Calculated properties

acid hydrolysis of the Si–N bond in the silicon nitride cluster model Si(NH2)2(OH)-N(SiH3)2 by H3O⁺ in aqueous solution, plus 3 explicit H2O, etchant conc. 1 M, proceeding associatively by PBE0-D3(BJ)/SMD//B3LYP-D4 (remark: this method missed its lab check; probably overstates the barrier, as another protonated group would leave first; ωB97M-V's Si-N barriers are far below those from measured etch rates) → ΔG‡(25 °C, largest rise from reactants or any earlier minimum) 68.5 kJ mol⁻¹, log10 of the reaction rate per bond in 1/s from the Eyring equation at 25 °C with 1 M etchant 0.8
Si-C cleavage by OH⁻(aq) in Si(OH)3-CH(SiH3)2 (cluster model for SiC or SiCO), plus 3 explicit H2O, etchant conc. 1 M, proceeding associatively by ωB97M-V/SMD//B3LYP-D4 (remark: this method missed its lab check) → ΔG‡(25 °C, largest rise from reactants or any earlier minimum) 75.1 kJ mol⁻¹, log10 of the reaction rate per bond in 1/s from the Eyring equation at 25 °C with 1 M etchant -0.4, log10 of the bimolecular Eyring rate constant per bond (L mol⁻¹ s⁻¹, 25 °C, dilute limit) 1.6
cleavage of the Si–O bond by aqueous OH⁻ in the Si(OH)3-OSi(OH)3 cluster model of SiO2, plus 6 explicit H2O, etchant conc. 1 M, proceeding associatively by LC-ωPBE-D3(BJ)/SMD//B3LYP-D4 (remark: this method missed its lab check) → ΔG‡(25 °C, largest rise from reactants or any earlier minimum) 61.1 kJ mol⁻¹, log10 of the reaction rate per bond in 1/s from the Eyring equation at 25 °C with 1 M etchant 2.1
reaction of H2SO4(aq) with the low-k SiOCH model cluster Si(CH3)3-OSiH3 that cleaves the Si–O bond, microsolvated by 3 additional H2O, c(preassociated etchant) = 1 mol/L, direct path without an adduct by ωB97M-V/C-PCM//B3LYP-D4 (remark: this method missed its lab check) → ΔG‡(25 °C, largest rise from reactants or any earlier minimum) 85.3 kJ mol⁻¹, lg(k/s⁻¹) per bond from Eyring theory at 25 °C and c(preassociated etchant) = 1 mol/L -2.1
Si–Cl bond cleavage in SiCl2(OH)-Cl by HF in aqueous solution, plus 3 explicit H2O, etchant conc. 1 M, proceeding associatively by DLPNO-CCSD(T)/CBS//B3LYP-D4 plus ωB97M-V/SMD solvation (remark: this method missed its lab check) → ΔG‡(25 °C, largest rise from reactants or any earlier minimum) 54.6 kJ mol⁻¹, log10 of the reaction rate per bond in 1/s from the Eyring equation at 25 °C with 1 M etchant 3.2
Si–H bond cleavage in Si(OH)2F-H by OH⁻ in aqueous solution, 3 additional explicit water molecules, 1 M etchant, associative pathway, not the lowest path found by PBE0-D3(BJ)/SMD//B3LYP-D4 (remark: this method missed its lab check) → ΔG‡(25 °C, largest rise from reactants or any earlier minimum) 55.3 kJ mol⁻¹
the aqueous cleavage of the Ge-Ge bond of GeH(GeH3)(OH)-GeH3 (a cluster model of germanium) by HF2⁻, 3 further explicit waters, etchant at 1 mol/L, direct path with no adduct by PBE0-D3(BJ)/SMD//B3LYP-D4 (remark: this method missed its lab check; ωB97M-V's barriers for Ge and SiGe are far above those from measured etch rates) → ΔG‡(25 °C, largest rise from reactants or any earlier minimum) 124.6 kJ mol⁻¹, log10 of the reaction rate per bond in 1/s from the Eyring equation at 25 °C with 1 M etchant -9.0
NH3-induced Si–Si bond scission in the silicon model cluster Si(OH)3–SiH3 in the aqueous phase, plus 3 explicit H2O, etchant conc. 1 M, proceeding associatively by r2SCAN-D4/SMD//B3LYP-D4 (remark: this method missed its lab check) → ΔG‡(25 °C, largest rise from reactants or any earlier minimum) 96.5 kJ mol⁻¹, log10 of the reaction rate per bond in 1/s from the Eyring equation at 25 °C with 1 M etchant -4.1
the aqueous cleavage of the Si-O bond of SiF3-OSi(OH)3 (a cluster model of SiO2) by NH2OH (by its O), 3 further explicit waters, etchant at 1 mol/L, an alternative to the lowest path found, associative path by ωB97M-V/C-PCM//B3LYP-D4 (remark: this method missed its lab check) → ΔG‡(25 °C, largest rise from reactants or any earlier minimum) 66.8 kJ mol⁻¹
Si–H bond cleavage in SiF3-H by HF2⁻ in aqueous solution, plus 3 explicit H2O, etchant conc. 1 M, proceeding associatively by LC-ωPBE-D3(BJ)/SMD//B3LYP-D4 (remark: this method missed its lab check; rough, as its top isn't a saddle) → ΔG‡(25 °C, largest rise from reactants or any earlier minimum) 32.9 kJ mol⁻¹, log10 of the reaction rate per bond in 1/s from the Eyring equation at 25 °C with 1 M etchant 7.0
aqueous cleavage of the Si-O bond of SiF2-O in the ring SiF2O(SiH2O)4 (a cluster model of SiO2) by HF, 3 additional explicit water molecules, 1 M etchant, associative pathway, not the lowest path found by ωB97M-V/C-PCM//B3LYP-D4 (remark: this method missed its lab check) → ΔG‡(25 °C, largest rise from reactants or any earlier minimum) 51.7 kJ mol⁻¹
Si-C cleavage by OH⁻(aq) in SiF3-CH(SiH3)2 (cluster model for SiC or SiCO), plus 3 explicit H2O, etchant conc. 1 M, proceeding associatively by r2SCAN-D4/SMD//B3LYP-D4 (remark: this method missed its lab check) → ΔG‡(25 °C, largest rise from reactants or any earlier minimum) 112.9 kJ mol⁻¹, log10 of the reaction rate per bond in 1/s from the Eyring equation at 25 °C with 1 M etchant -7.0
cleavage of the Si–O bond by aqueous OH⁻ in the Si(OH)2F-OSi(OH)3 cluster model of SiO2, 1 further explicit water, etchant at 1 mol/L, an alternative to the lowest path found, associative path by PBE0-D3(BJ)/SMD//B3LYP-D4 (remark: this method missed its lab check; with so few waters the separated reactants lie too high, so the etchant seems too reactive) → ΔG‡(25 °C, largest rise from reactants or any earlier minimum) 48.4 kJ mol⁻¹
breaking of the Ti-O bond in a cluster model of TiO2, Ti(OH)3-OTi(OH)3, on reaction with HF in the aqueous phase, 3 added explicit waters, c(etchant) = 1 mol/L, via initial addition of the new group to the metal by ωB97M-V/SMD//B3LYP-D4 (remark: this method missed its lab check; the metal has fewer neighbors than in many solids, so may react far more easily than its film; the metal may hold too few waters; ωB97M-V's barriers on metals are below measured ones; forms with a further bridge, which can be much lower, were left out) → ΔG‡(25 °C, largest rise from reactants or any earlier minimum) 48.1 kJ mol⁻¹, log10 of the reaction rate per bond in 1/s from the Eyring equation at 25 °C with 1 M etchant 4.4
reaction of the F⁻ anion with YF2(H2O)–OY(OH)2(H2O) (model compound for Y2O3) that cleaves the Y–O linkage in water, 3 added explicit waters, c(etchant) = 1 mol/L, via initial addition of the new group to the metal by ωB97M-V/C-PCM//B3LYP-D4 (remark: this method missed its lab check; the metal has fewer neighbors than in many solids, so may react far more easily than its film; the metal may hold too few waters; ωB97M-V's barriers on metals are below measured ones; forms with a further bridge, which can be much lower, were left out) → ΔG‡(25 °C, largest rise from reactants or any earlier minimum) 61.2 kJ mol⁻¹, log10 of the reaction rate per bond in 1/s from the Eyring equation at 25 °C with 1 M etchant 2.1
aqueous cleavage of the In-O bond of In(OH)2(H2O)-OSn(OH)3 (a cluster model of an oxide of In, Ga, Zn or Sn, such as IGZO or ITO) by F⁻, 3 added explicit waters, c(etchant) = 1 mol/L, via initial addition of the new group to the metal by ωB97M-V/C-PCM//B3LYP-D4 (remark: this method missed its lab check; the metal has fewer neighbors than in many solids, so may react far more easily than its film; the metal may hold too few waters; ωB97M-V's barriers on metals are below measured ones; forms with a further bridge, which can be much lower, were left out) → ΔG‡(25 °C, largest rise from reactants or any earlier minimum) 35.0 kJ mol⁻¹, log10 of the reaction rate per bond in 1/s from the Eyring equation at 25 °C with 1 M etchant 6.7
Sn–O bond cleavage in Sn(OH)3-OSn(OH)3 (SnO2 cluster model) by acetic acid in aqueous solution, 3 added explicit waters, c(etchant) = 1 mol/L, via initial addition of the new group to the metal by ωB97M-V/C-PCM//B3LYP-D4 (remark: this method missed its lab check; the metal has fewer neighbors than in many solids, so may react far more easily than its film; the metal may hold too few waters; ωB97M-V's barriers on metals are below measured ones; forms with a further bridge, which can be much lower, were left out) → ΔG‡(25 °C, largest rise from reactants or any earlier minimum) 51.5 kJ mol⁻¹, log10 of the reaction rate per bond in 1/s from the Eyring equation at 25 °C with 1 M etchant 3.8
the aqueous cleavage of the Si-N bond of Si(NH2)2F-NHSiH3 (a cluster model of silicon nitride) by HF, 4 further explicit waters, etchant at 1 mol/L, an alternative to the lowest path found, associative path by r2SCAN-D4/SMD//B3LYP-D4 (remark: this method missed its lab check; ωB97M-V's Si-N barriers are far below those from measured etch rates) → ΔG‡(25 °C, largest rise from reactants or any earlier minimum) 59.2 kJ mol⁻¹
OH⁻-mediated cleavage of the P-O bond of PH(O)(OCH2CH3)-OCH2CH3 in water, plus 3 explicit H2O, etchant conc. 1 M, proceeding associatively by DLPNO-CCSD(T)/CBS//B3LYP-D4 plus ωB97M-V/SMD solvation (remark: this method missed its lab check) → ΔG‡(25 °C, largest rise from reactants or any earlier minimum) 71.2 kJ mol⁻¹, log10 of the reaction rate per bond in 1/s from the Eyring equation at 25 °C with 1 M etchant 0.3
Zr silicate Zr-O scission by OH⁻ (Zr(OH)3-OSi(OH)3 cluster, aqueous phase), microsolvated by 3 additional H2O, c(etchant) = 1 mol/L, bond hydrolysis by ωB97M-V/C-PCM//B3LYP-D4 (remark: this method missed its lab check; the metal has fewer neighbors than in many solids, so may react far more easily than its film; the metal may hold too few waters; ωB97M-V's barriers on metals are below measured ones; forms with a further bridge, which can be much lower, were left out) → ΔG‡(25 °C, largest rise from reactants or any earlier minimum) 54.9 kJ mol⁻¹, log10 of the reaction rate per bond in 1/s from the Eyring equation at 25 °C with 1 M etchant 3.2
Si-O bond hydrolysis (Al silicate cluster: Si(OH)3-OAl(OH)2(H2O), acid: H3O⁺, solvent: water), plus 3 explicit H2O, etchant conc. 1 M, proceeding associatively by LC-ωPBE-D3(BJ)/SMD//B3LYP-D4 (remark: this method missed its lab check; the metal has fewer neighbors than in many solids, so may react far more easily than its film; the metal may hold too few waters; forms with a further bridge, which can be much lower, were left out) → ΔG‡(25 °C, largest rise from reactants or any earlier minimum) 74.3 kJ mol⁻¹, log10 of the reaction rate per bond in 1/s from the Eyring equation at 25 °C with 1 M etchant -0.2
combined attack of HF(aq) and H3O⁺(aq) that cleaves the Si–N bond in silicon nitride modeled as the cluster SiF3-N(SiH3)2, with 3 extra waters treated explicitly, 1 mol L⁻¹ preassembled etchant, via an associative path other than the lowest path identified by ωB97M-V/C-PCM//B3LYP-D4 (remark: this method missed its lab check; ωB97M-V's Si-N barriers are far below those from measured etch rates) → ΔG‡(25 °C, largest rise from reactants or any earlier minimum) 63.2 kJ mol⁻¹
the aqueous oxidation of the Si-H bond of Si(SiH3)(NH2)(OH)-H (a cluster model of silicon with nitrogen) by peracetic acid, 3 further explicit waters, etchant at 1 mol/L, multistep oxidation by PBE0-D3(BJ)/SMD//B3LYP-D4 (remark: this method missed its lab check; probably overstates the barrier, as another protonated group would leave first) → ΔG‡(25 °C, largest rise from reactants or any earlier minimum) 35.5 kJ mol⁻¹, log10 of the reaction rate per bond in 1/s from the Eyring equation at 25 °C with 1 M etchant 6.6
F⁻-promoted hydrolytic cleavage of the Si–N bond of Si(OH)3-N(SiH3)2 (a cluster representing silicon nitride) in water, microsolvated by 3 additional H2O, c(etchant) = 1 mol/L, direct path without an adduct by r2SCAN-D4/SMD//B3LYP-D4 (remark: this method missed its lab check; ωB97M-V's Si-N barriers are far below those from measured etch rates) → ΔG‡(25 °C, largest rise from reactants or any earlier minimum) 89.3 kJ mol⁻¹, log10 of the reaction rate per bond in 1/s from the Eyring equation at 25 °C with 1 M etchant -2.9